First-principles data

Q: What does HSE06 give for HfZr2N4 (Pnma)?
A: The calculated smallest direct band-gap energy Eg,dir is 2.02 eV, the ρ_calc is 8.12 g/cm^3 and the decomposition energy (negative if stable) is -7 meV atom⁻¹.

Task: estimate the HSE06 result for tetragonal LaOPZn (P4/nmm).
Answer: calculated smallest direct band-gap energy Eg,dir 1.41 eV and calculated band gap in the presence of spin-orbit coupling 1.37 eV
In the lab, it shows a band gap of 1.5 eV (approximate).